crystal  system  method  remark  result
the reaction AlH3Br* → AlH3* + Br* on Al-terminated Al3Ti(110)  -  r2SCAN+rVV10//rev-vdW-DF2  the same calculation in rev-vdW-DF2 missed its lab check  activation barrier from the adsorbed reactant 0.39 eV
SiH3_ad → SiH2_ad + H_ad on PtSi (011) (Si-terminated, axes b < a < c)  -  r2SCAN+rVV10//rev-vdW-DF2  the same calculation in rev-vdW-DF2 missed its lab check; the saddle has no imaginary mode on a rigid slab  activation barrier from the adsorbed reactant 0.74 eV
the reaction Pt(CH3)2* → Pt(CH2)(CH3)* + H* on Pt(111)  -  optB88-vdW//rev-vdW-DF2  the same calculation in rev-vdW-DF2 missed its lab check; a stray imaginary mode, so a lower structure may lie near  activation barrier from the adsorbed reactant 0.69 eV
the reaction SiIN(CH3)2* → SiN(CH3)2* + I* on Si-terminated TiSi(210) (axes b < c < a)  -  RPBE//rev-vdW-DF2  -  activation barrier from the adsorbed reactant 0.06 eV
reaction AlH3(N(CH3)3)* → AlH2(N(CH3)3)* + H* on Al-terminated θ-CuAl2(001)  -  RPBE//rev-vdW-DF2  -  activation barrier from the adsorbed reactant 0.66 eV; energy of the transition state relative to the gas-phase reactant -0.39 eV
the reaction SiH4* → SiH3* + H* on Mo(110) precovered with 10.7 O per nm²  1.12 nm² cell  optB88-vdW//rev-vdW-DF2  the same calculation in rev-vdW-DF2 missed its lab check on clean surfaces' barriers; an adsorbed state may be short-lived; it may split as it lands; the layer has a lower arrangement that the search missed  activation barrier from the adsorbed reactant 0.52 eV
elementary step BHOC(CH3)(CHC(CH3)(O))* → BOC(CH3)(CHC(CH3)(O))* + H* over the Ru(10-15) slab  -  r2SCAN+rVV10//rev-vdW-DF2  the same calculation in rev-vdW-DF2 missed its lab check  activation barrier from the adsorbed reactant 0.01 eV
the reaction MoOCl2* → MoOCl* + Cl* on Si-terminated Mo3Si(110)  -  RPBE//rev-vdW-DF2  the saddle is mainly another motion than the bond's breaking  activation barrier from the adsorbed reactant 0.21 eV
CHOH(ads) → CH(ads) + OH(ads) on NiSi(010) (Ni–Si termination, axis order b < a < c)  -  optB88-vdW//rev-vdW-DF2  the same calculation in rev-vdW-DF2 missed its lab check  activation barrier from the adsorbed reactant 0.30 eV
the reaction CH3O* → HCHO* + H* on Al/Sc-terminated Al3Sc(111)  -  r2SCAN+rVV10//rev-vdW-DF2  the same calculation in rev-vdW-DF2 missed its lab check  activation barrier from the adsorbed reactant 1.36 eV
the reaction WO2F2* → WOF2* + O* on Si-terminated tetragonal WSi2(112)  -  rev-vdW-DF2  this method missed its lab check  activation barrier from the adsorbed reactant 1.23 eV; energy of the transition state relative to the gas-phase reactant -1.77 eV
decomposition AlH(CH3)Cl* → AlH(CH3)* + Cl* over Al-terminated γ-TiAl(110)  -  RPBE//rev-vdW-DF2  -  activation barrier from the adsorbed reactant 0.24 eV; energy of the transition state relative to the gas-phase reactant -0.95 eV
CH3CH2CH2C* → CH3CH2CHC* + H* on Rh(211)  -  optB88-vdW//rev-vdW-DF2  the same calculation in rev-vdW-DF2 missed its lab check  activation barrier from the adsorbed reactant 0.56 eV
CH3CH(a) → CH3C(a) + H(a) on IrAl(110)-Al/Ir  -  optB88-vdW//rev-vdW-DF2  the same calculation in rev-vdW-DF2 missed its lab check  activation barrier from the adsorbed reactant 0.57 eV
dissociation of Al(CH3CH(CH2)CH3)3Cl* into Al(CH3CH(CH2)CH3)2Cl* and CH3CH(CH2)CH3* on Al/Ni-terminated NiAl(110)  -  optB88-vdW//rev-vdW-DF2  the same calculation in rev-vdW-DF2 missed its lab check; only an estimate, as no saddle converged  activation barrier from the adsorbed reactant 0.48 eV
SiBrCl* → SiCl* + Br* on the Si-terminated tetragonal MoSi2(112) surface  -  rev-vdW-DF2  this method missed its lab check  activation barrier from the adsorbed reactant 0.16 eV